Computed values

formula	system	theory	remark	stable charge across the gap of bixbyite In2O3 [e]
O vacancy near the interface of amorphous Al2O3 on the (001) surface of bixbyite In2O3	located in bixbyite-type In2O3 at a distance of 7.3 Å from interface 1	HSE	one site in one model; shallow levels aren't counted	2